Computed values

formula	space group	case	functional	ZPL for capture of a valence-band hole (initial charge state -1) [eV]	Franck–Condon relaxation energy on hole trapping by the -1 charge state [eV]	mean phonon energy E_ph for capture of a hole by the -1 charge state [meV]	lower bound to the Huang-Rhys S factor for hole capture at a centre in charge state -1	classical activation energy for non-radiative capture of a hole by the defect with charge -1 [eV]	PL band maximum ħω_max for radiative capture of a VBM hole in charge state -1 [eV]
KNa2P3O9	P-1	F on O's site, site 2i at 0.39 0.11 0.23	r²SCAN with HSE06 band edges	4.14	2.11	54	38.8	0.49	2.03